DFT results

With HSE06, we obtain for LiGaAsCl (I212121) a calculated E_g^dir of 1.907 eV.